First-principles data

Task: estimate the r2SCAN result for FO2ScSn [P4mm].
Answer: elastic tensor component C11 148 GPa, elastic tensor component C12 67.5 GPa, elastic tensor component C13 48.5 GPa, elastic tensor component C33 38.8 GPa, elastic tensor component C44 22.3 GPa and elastic tensor component C66 93.2 GPa

Task: estimate the r2SCAN result for PtSiTi [Pnma].
Answer: zero-point lattice expansion ΔV/V 0.44 % of volume, 300 K volume 14.88 Å³/atom, density at 300 K 10.08 g/cm^3, static bulk modulus 202 GPa, bulk modulus B at 0 K 199 GPa and bulk modulus B at 300 K 195 GPa

Task: estimate the r²SCAN+rVV10 result for Sr2MgBiSb [Cmc21] (at 300 K).
Answer: lattice thermal conductivity (κ_l) along [100] 2.4 W/(m K), lattice thermal conductivity along the b axis 1.4 W/(m K) and c-axis phonon thermal conductivity k_ph 1.7 W/(m K)

Task: estimate the r2SCAN result for Sr2SnO4 [P42/ncm].
Answer: highest longitudinal-optic (LO) polar mode frequency 735 cm⁻¹